When Ba3Zn2Bi2Sb2 (C2/m) is calculated with r²SCAN+rVV10, the E_form is -0.85 eV per atom.

When tetragonal Ir9Rh2Co (No. 123) is calculated with r2SCAN, the ⟨V_Bader⟩(Co) is 9.3 Å^3, the ⟨V_Bader⟩(Rh) is 12.6 Å^3 and the ⟨V_Bader⟩(Ir) is 14.7 Å^3.